compound & space group & functional & avg. NN distance at the Sc site (6 neighbors) [Å] \\
\hline
ZrSc5N6 (zirconium scandium nitride) & C2/m & DFT-PBE & 2.267 \\
Ge2Sc2SeTe4 & Cm & DFT (r2SCAN) & 2.911 \\